With DFT (PBEsol), we obtain for Sn4Au4EuSr in P4mm, #99 a spin polarization near E_F of 54.82 % and a maximum local spin moment of 6.567 μ_B.

With DFT (PBEsol), we obtain for Fe6CoNi in P-6m2 (remark: doubtful) a spin polarization near E_F of -7.58 %.

Calculations on NiCoCu6 in P-6m2, #187 with SCAN (remark: doubtful) yield a spin polarization near E_F of -28.43 %.

Calculations on SnCuF6 in P-31c, #163 with r2SCAN+rVV10 yield a spin polarization near E_F of -100 % and a maximum local spin moment of 0.821 μ_B.

Calculations on SnCoIn2 in P63/mmc, #194 with DFT (PBEsol) yield a spin polarization near E_F of -5.12 %.

Calculations on Ru5MnSi4 in P4/mmm, #123 with DFT-LDA (remark: not the ground state; doubtful) yield a spin polarization near E_F of 47.44 %.

With DFT (PBEsol), we obtain for RuNaO3 in P21/m, #11 (remark: doubtful: two programs disagree under PBEsol) a spin polarization near E_F of 56.76 %.

With HSE06 hybrid DFT, we obtain for BiZrEr in P4/nmm, #129 (at 4.5 GPa) a spin polarization near E_F of -74.69 % and a maximum local spin moment of 2.284 μ_B.

With DFT (PBEsol), we obtain for BaRhSeO6 in P312 (on the lattice of BaRhTeO6) a spin polarization near E_F of -69.24 % and a maximum local spin moment of 0.528 μ_B.

With r2SCAN meta-GGA, we obtain for Mo2VTiO6 in R3, #146 (uniaxial strain ε = +1% along [0001]) (remark: doubtful) a spin polarization near E_F of -32.07 %, a maximum local spin moment of 1.638 μ_B and an elastic strain energy of 0.563 meV atom⁻¹.

With HSE06 hybrid DFT, we obtain for Sn4Rh5CoZr4 in Pm, #6 a spin polarization near E_F of 64.71 % and a maximum local spin moment of 1.619 μ_B.

With DFT (PBEsol), we obtain for Heusler InAu2Ce a spin polarization near E_F of 50.81 % and a maximum local spin moment of 0.394 μ_B.

Calculations on Ni3Pt2 in Immm, #71 with DFT (PBEsol) yield a spin polarization near E_F of -59.04 %.

With rVV10, we obtain for Ga2Co2Se5 in P-3m1, #164 (at 3 GPa) a spin polarization near E_F of 90.22 % and a maximum local spin moment of 0.993 μ_B.

Calculations on Co9LuHf2 in R-3m, #166 with r2SCAN meta-GGA yield a spin polarization near E_F of -56.54 % and a maximum local spin moment of 1.701 μ_B.

With r2SCAN+rVV10, we obtain for AlCo2Mn in Pm-3m, #221 a spin polarization near E_F of 23.26 % and a maximum local spin moment of 3.208 μ_B.

With DFT (PBEsol), we obtain for SnAlMn in P4/nmm, #129 (remark: doubtful) a spin polarization near E_F of -21.41 %.

Calculations on OsCl2F6 in R-3 with OFR2 yield a spin polarization near E_F of 99.15 % and a maximum local spin moment of 1.577 μ_B.

Calculations on Pt7Mn4 in P-1 with DFT (PBEsol) (remark: not the ground state) yield a spin polarization near E_F of 28.17 % and a maximum local spin moment of 3.648 μ_B.

With r2SCAN meta-GGA, we obtain for Cu7Ni5 in P3m1, #156 ((0001) in-plane biaxial strain of +2.4%) (remark: doubtful: the run may have ended in a false, metastable or unconverged electronic or spin state) a spin polarization near E_F of -36.34 %.

Calculations on FeI3 in P63/mcm (on the lattice of RuI3) with vdW-DF-C09 yield a spin polarization near E_F of -22.46 % and a maximum local spin moment of 3.224 μ_B.

Calculations on Fe2MnTa3 in P4/mmm, #123 with DFT (PBEsol) yield a spin polarization near E_F of 61.03 %, a Voigt–Reuss–Hill shear modulus of 87.50 GPa, an E_Hill of 234.7 GPa, a C11 of 400.1 GPa, a C12 of 165.6 GPa and a C13 of 181.4 GPa.

Calculations on Al5Co4W in P4/mmm, #123 with HISS yield a spin polarization near E_F of -3.89 % and a maximum local spin moment of 1.204 μ_B.

With DFT-LDA, we obtain for Al3FePt2Hf3 in P-62m, #189 a spin polarization near E_F of -0.55 % and a maximum local spin moment of 0.852 μ_B.